Simulation summary

DFT (r2SCAN) predicts that CrO₄W (space group C2/m) has a calculated band gap of 0.96 eV.

r2SCANh predicts that ordered Hf₀.₇₅Ti₀.₂₅O₂ (space group Fmm2) has a calculated band gap of 4.82 eV.

HSEsol gives Cs₂O₃Sn₂ (space group Pnma) a calculated band gap of 3.39 eV.

hybrid DFT (HSE06) gives BeBrH₂N (space group P222₁) a calculated band gap of 6.14 eV.